Q: What does DFT (r2SCAN) give for NdMnO<sub>4</sub> [P2<sub>1</sub>/c, no. 14] (remark: 4f moments left out; the magnetic order is undecided)?
A: The net spin moment is 0.33 μB/atom.